ωB97M-V//ωB97X-D3(BJ) run on gaseous ScH2(OH), name: dihydrido(hydroxo)scandium (remark: not checked against measurements) finished: IE_v = 9.69 eV, first adiabatic ionization energy (cation relaxes to a rearranged structure) = 7.16 eV, EA_v = 0.29 eV, adiabatic electron affinity (EA_a) = 0.52 eV, vertical electron detachment energy of the anion = 0.78 eV
ωB97M-V//ωB97X-D3(BJ) run on gaseous WCp(NO), name: (cyclopentadienyl)(nitrosyl)tungsten (remark: not checked against measurements; a ground state's spin is unsure; spin-contaminated) finished: IE_v = 6.68 eV, first adiabatic ionization energy = 6.54 eV, EA_v = 1.21 eV, adiabatic electron affinity (EA_a) = 1.39 eV